| Compound | Space group | Case | Functional | Remark | Activation energy for net-transport (not tracer) diffusion of Sc along the a axis at 300 °C [eV] | Base-10 logarithm of the net-transport diffusion coefficient of scandium along [100], as distinct from its tracer value, in cm²/s at 100 °C | Base-10 logarithm of the net-transport diffusion coefficient of scandium along [100], as distinct from its tracer value, in cm²/s at 300 °C | Base-10 logarithm of the net-transport diffusion coefficient of scandium along [100], as distinct from its tracer value, in cm²/s at 400 °C | Arrhenius prefactor of the a-axis net-transport (non-tracer) diffusivity of Sc [cm²/s] | Va of D_Sc parallel to the a-axis (net-transport diffusivity, not tracer) [atomic volumes] |
|---|---|---|---|---|---|---|---|---|---|---|
| orthorhombic scandium monosilicide | Cmcm, #63 | at stoichiometry | r²SCAN + transition-state theory with r²SCAN vibrations | this method missed its lab check on diffusion in compounds; a lower path may exist | 4.36 | -59.2 | -38.6 | -32.9 | 0.5 | 1.23 |